RPBE//rev-vdW-DF2 gives RuCl2(CO)3 adsorbed on B-precovered Ru(0001) with 23.9 B atoms per nm² (cell cross-section 1.59 nm^2) (remark: the same calculation in rev-vdW-DF2 missed its lab check on clean surfaces; an adsorbed state may be short-lived; it may split as it lands; the search may have missed a lower arrangement of the layer; the clean surface's cell may differ in width) an adsorption energy relative to that on the clean surface (positive = destabilized) of 1.19 eV.
RPBE//rev-vdW-DF2 gives N2H4 coadsorbed with acac on Mo(110) (acac preadsorbed at 2.3 nm⁻²) (1.75 nm² cell, acac: acetylacetonate) (remark: the same calculation in rev-vdW-DF2 missed its lab check on clean surfaces; the layer has a lower arrangement that the search missed; the clean surface's cell may differ in width) an adsorption energy relative to that on the clean surface (positive = destabilized) of 0.32 eV.
RPBE//rev-vdW-DF2 predicts that SiHI2 adsorbed at 2.4 (CH3)3CN nm⁻² precoverage on the Si-terminated tetragonal MoSi2(112) surface (cell cross-section 1.65 nm^2) (remark: the same calculation in rev-vdW-DF2 missed its lab check on clean surfaces; an adsorbed state may be short-lived; the clean surface's cell may differ in width) has an adsorption energy relative to that on the clean surface (positive = destabilized) of 1.34 eV.
RPBE//rev-vdW-DF2 predicts that chd adsorbed on Rh(111) precovered with 2.5 Me-amd per nm² (1.57 nm² cell, Me-amd: N,N'-dimethylacetamidinate, chd: 1,3-cyclohexadiene) (remark: the same calculation in rev-vdW-DF2 missed its lab check on clean surfaces; the clean surface's cell may differ in width) has an adsorption energy relative to that on the clean surface (positive = destabilized) of 1.97 eV.
RPBE//rev-vdW-DF2 gives TiF2 adsorbed on Al-terminated γ-TiAl(110) precovered with 17.5 Al per nm² (1.37 nm² cell) (remark: the same calculation in rev-vdW-DF2 missed its lab check on clean surfaces; may include the slab's own magnetism) an adsorption energy relative to that on the clean surface (positive = destabilized) of 0.44 eV.
RPBE//rev-vdW-DF2 gives SiH3SiHSiH3 on the Si-terminated IrSi(011) surface (axes b < a < c) with a precoverage of 7.6 Si per nm² (cell cross-section 1.57 nm^2) (remark: the same calculation in rev-vdW-DF2 missed its lab check on clean surfaces; an adsorbate has partly split; an adsorbed state may be short-lived) an adsorption energy relative to that on the clean surface (positive = destabilized) of 1.02 eV.
rev-vdW-DF2 predicts that PF3 adsorbed on silicon-terminated RhSi(011) with the MnP structure (lattice axes b < a < c) and a precoverage of 15.2 Si per nm² (cell cross-section 1.58 nm^2) (remark: this method missed its lab check on clean surfaces; it binds differently on the clean surface) has an adsorption energy relative to that on the clean surface (positive = destabilized) of 0.85 eV.
RPBE//rev-vdW-DF2 gives SiH3 adsorbate on the Co/Si-terminated CoSi(100) surface carrying 1.9 C2H5C5H4 per nm² (cell cross-section 1.56 nm^2) (remark: the same calculation in rev-vdW-DF2 missed its lab check on clean surfaces; the clean surface's cell may differ in width) an adsorption energy relative to that on the clean surface (positive = destabilized) of 0.06 eV.
rev-vdW-DF2 predicts that Co(acac)2 adsorbed on Si-terminated CoSi2(111) precovered with 4.7 I per nm² (1.49 nm² cell, acac: acetylacetonate) (remark: this method missed its lab check on clean surfaces; it binds differently on the clean surface) has an adsorption energy relative to that on the clean surface (positive = destabilized) of 1.11 eV.
optB88-vdW//rev-vdW-DF2 predicts that HI adsorbed on the I-precovered (6.4 nm⁻²), Si-terminated (112) surface of tetragonal WSi2 (cell cross-section 1.24 nm^2) (remark: the same calculation in rev-vdW-DF2 missed its lab check on clean surfaces; the surface itself rearranges; an adsorbed state may be short-lived) has an adsorption energy relative to that on the clean surface (positive = destabilized) of 0.02 eV.
r²SCAN+rVV10//rev-vdW-DF2 gives SiH2Cl2 adsorbed on Ni-terminated δ-Ni2Si(100) (axes b < a < c) precovered with 22.9 Ni per nm² (cell cross-section 1.05 nm^2) (remark: the same calculation in rev-vdW-DF2 missed its lab check on clean surfaces; may include the slab's own magnetism; an adsorbed state may be short-lived; it may split as it lands; it binds differently on the clean surface) an adsorption energy relative to that on the clean surface (positive = destabilized) of 1.02 eV.
r²SCAN+rVV10//rev-vdW-DF2 gives Ir(hfac)(CO)2 adsorbed on Ir(211) precovered with 1.1 hfac per nm² (1.82 nm² cell, hfac: hexafluoroacetylacetonate) (remark: the same calculation in rev-vdW-DF2 missed its lab check on clean surfaces; an adsorbed state may be short-lived) an adsorption energy relative to that on the clean surface (positive = destabilized) of 0.28 eV.
r²SCAN+rVV10//rev-vdW-DF2 predicts that SiH3SiH2 adsorbed on Ru/Si-terminated CsCl-type RuSi(110) precovered with 3.1 PF3 per nm² (cell cross-section 0.97 nm^2) (remark: the same calculation in rev-vdW-DF2 missed its lab check on clean surfaces; an adsorbate has partly split; a bond is so stretched that an adsorbate may be little more than its pieces; an adsorbed state may be short-lived) has an adsorption energy relative to that on the clean surface (positive = destabilized) of 0.38 eV.
rev-vdW-DF2 gives an AlH(CH3) surface species on the mixed Al–Ni termination of NiAl(110) with cyclopentadienyl (Cp) preadsorbed at an areal density of 2.4 nm⁻² (cell cross-section 1.64 nm^2) (remark: this method missed its lab check on clean surfaces; the search may have missed a lower arrangement of the layer; the clean surface's cell may differ in width) an adsorption energy relative to that on the clean surface (positive = destabilized) of 0.00 eV.
optB88-vdW//rev-vdW-DF2 gives NbCl5 adsorbed on Si-terminated NbSi2(10-12) precovered with 13.7 Si per nm² (1.53 nm² cell) (remark: the same calculation in rev-vdW-DF2 missed its lab check on clean surfaces; a ligand has nearly left the adsorbed molecule; it may split as it lands; the layer has a lower arrangement that the search missed; the clean surface was searched harder than the layer) an adsorption energy relative to that on the clean surface (positive = destabilized) of 0.78 eV.
optB88-vdW//rev-vdW-DF2 predicts that SiH3N(CH3)2 coadsorbed with a pre-existing acetylacetonate adlayer (1.9 acac per nm²) on a Ni/Si-terminated NiSi(111) slab (1.54 nm² cell, acac: acetylacetonate) (remark: the same calculation in rev-vdW-DF2 missed its lab check on clean surfaces; an adsorbed state may be short-lived; it may split as it lands; the clean surface's cell may differ in width; it binds differently on the clean surface) has an adsorption energy relative to that on the clean surface (positive = destabilized) of 0.61 eV.